Calculated properties

V_N near the Al2O3/GaN(0001) interface, 1.5 Å deep in GaN, interface 1, Ga-face (0001) GaN/Al2O3
functional: HISS
remark: one site in one model; the defect moves or rebonds away from this site; includes a wider rearrangement of the stack; the same calculation in HSE06 missed its lab check
E(+3/+1) − EV, with EV of GaN: 1.91 eV
E(+1/-1) − EV, with EV of GaN: 3.90 eV

an O vacancy near the interface of SiO2 on the polar faces of GaN, 2.7 Å into the amorphous SiO2 from interface 2, the N face, (000-1), of GaN against SiO2, at a site bonded to 2 Si
functional: DFT-r2SCAN
remark: one site in one model; a metastable level in HSE06; the same calculation in HSE06 missed its lab check
E(+1/0) − EV, with EV of GaN: 1.94 eV